DFT results

We ran r2SCAN+rVV10 on a neutral Ta vacancy (V_Ta) in Rb2AgTaS4 in Fddd (Ta-rich) and found that its E_form is 6.27 eV.
We ran r2SCAN+rVV10 with HSE06 band edges on Sm on Sn's site in SnS2 in R-3m (site 6c at 0 0 0.44, in the growth that favours it most) (remark: further charges may be stable) and found that its defect formation energy at the valence band maximum (q = 0) is 2.40 eV and its defect formation energy at the valence band maximum (q = -1) is 3.08 eV.
We ran DFT (r2SCAN) on the (100) surface plane of Ba3RuO7 in P4/mbm (terminated by Ba over O) and found that its outward relaxation of surface Ba atoms relative to the slab center is -0.14 Å.
We ran DFT (r2SCAN) on a dilute Al solute in Zr4CuP in P4/mcc (remark: it replaces P) and found that its ΔH_soln (at solute saturation) is -0.49 eV and its volume change is 7.6 Å³ per solute atom.
We ran DFT (r2SCAN) on the (110) surface plane of Zn2SnGeN4 in Pmn21 (terminated by Sn over N) and found that its outward relaxation of surface Sn atoms relative to the slab center is -0.19 Å.
When a Cl-for-O substitution (Cl_O) in Ba3Sc4O9 in R-3m (18h site at (0.16, 0.84, 0.78)) is calculated with r2SCAN with HSE06 band edges (remark: further charges may be stable), the photoluminescence linewidth at 300 K for recombination of a valence-band hole with the defect in charge state 0 is 0.57 eV.
When a Ca vacancy (V_Ca) in anti-K2NiF4-type Ca4Sb2O (Wyckoff position 4c at (0, 0.5, 0), growth conditions giving the defect its lowest formation energy) is calculated with r2SCAN+rVV10 with HSE06 band edges, the midgap formation energy is 0.50 eV.
We ran DFT (r2SCAN) on the (010) surface of KPO3NH3 in P21/c (ending in 3 O over PH3) and found that its ESS − EV (filled surface states) is 0.77 eV, its unoccupied surface-state depth (Ec − Ess) is 0.18 eV and its tensile surface stress τ averaged over in-plane directions is -0.2 N/m.
When a Cl–H defect pair (Cl_O–H_i) in monoclinic ZrO2 is calculated with hybrid DFT (HSE06) (remark: the host may rearrange around Cl_O(+3)), the association energy (Fermi level at the host's own trapped hole's level, isolated defects minus complex) is -0.25 eV.
When a native O interstitial (O_i) in BaAg2O2 in I41/amd is calculated with r2SCAN with HSE06 band edges (remark: further charges may be stable), the ZPL energy for hole capture by the -1 charge state is 1.67 eV, the relaxation energy E_rel (hole capture, initial charge -1) is 0.77 eV, the luminescence peak if a centre of charge -1 captures a hole radiatively is 0.90 eV and the photoluminescence linewidth at 300 K for recombination of a valence-band hole with the defect in charge state -1 is 0.48 eV.
When the (10-10) surface plane of LiDySn in P63mc (terminated by 2 Dy over Li2Sn2) is calculated with DFT (r2SCAN), the outward relaxation of surface Dy atoms relative to the slab center is -0.50 Å.
We ran DFT (r2SCAN) on the (110) surface of ScIn(AsO4)2 in I-4m2 (ending in 2 O over ScAs and, on the other side, ending in 2 O over InAs) and found that its average surface energy is 0.90 J m-2, its ESS − EV (filled surface states) is 0.46 eV, its unoccupied surface-state depth (Ec − Ess) is 0.18 eV and its average isotropic surface stress (positive = tensile) is 2.5 N/m.
We ran r2SCAN with HSE06 band edges on As on Se's site in ScSe2 in C2/m (site 4i at 0.46 0 0.79) and found that its ZPL energy for hole capture by the -1 charge state is 0.60 eV, its relaxation energy E_rel (hole capture, initial charge -1) is 0.68 eV, its mean phonon energy ħω for hole capture at q = -1 is 11 meV, its Huang–Rhys factor (lower bound) for hole capture in the -1 charge state is 59.6 and its classical NMP hole-capture barrier (initial charge state -1) is 0.00 eV.
When F on O's site next to a vacancy of Si in HfSiO4 in I41/amd is calculated with DFT (r2SCAN) (remark: the host may rearrange around F_O–v_Si(0); F_O–v_Si can rearrange into a lower defect), the transition level ε(0/3−) measured from the VBM is 1.87 eV.
When the (10-12) surface of NdAuSn in P63mc (ending in Sn over Au and 2 Nd) is calculated with DFT (r2SCAN), the workfunction is 3.94 eV.
We ran DFT (r2SCAN) on the (001) surface plane of Ta4N5 in I4/m (terminated by Ta4N5 over Ta4N5) and found that its workfunction is 2.92 eV.
We ran r2SCAN with HSE06 band edges on an Al-for-Ti substitution (Al_Ti) in Bi6Ti3TeO18 in P1 (1a site at (0.19, 0.05, 0.42)) (remark: further charges may be stable) and found that its transition level ε(+/−) measured from the VBM is 0.68 eV and its transition level ε(+/−) measured down from the CBM is 3.06 eV.
When Si on Ga's site in BaGa2Se4 in Cccm (in the growth that favours it most) is calculated with r2SCAN+rVV10 with HSE06 band edges (remark: further charges may be stable), the midgap formation energy is 0.15 eV.
When the (001) surface plane of TaNb4C5 in Immm (terminated by a half layer of TaC over NbC) is calculated with DFT (r2SCAN), the workfunction is 3.76 eV.
We ran DFT (r2SCAN) on the (110) surface plane of Ni in Fm-3m (terminated by a half layer of Ni over Ni) and found that its workfunction is 4.49 eV. In the lab, it shows a work function of 5.04 eV (fcc, single crystal, (110) face, photoemission).
When an As–O defect pair (As_C–O_C) in C in Fd-3m is calculated with DFT (r2SCAN), the association energy ((As_C-O_C)^{2+} from As_C^{+} + O_C^{+}, isolated defects minus complex) is -0.11 eV and the association energy ((As_C-O_C)^{+} from As_C^{+} + O_C^{0}, isolated defects minus complex) is 1.36 eV.
When the (11-20) surface plane of Cu3TeS3Cl in R3m (terminated by Cu over 2 S, from the bulk band edges) is calculated with hybrid DFT (HSE06), the IP is 6.18 eV.
We ran hybrid DFT (HSE06) on the (310) surface plane of columbite-type ZnV2O6 (terminated by 3 O over ZnV2, from the bulk band edges) and found that its EA is 5.83 eV.
We ran hybrid DFT (HSE06) on the (11-1) surface plane of α-KGdW2O8 (terminated by O over K, from the bulk band edges) and found that its IP is 8.17 eV.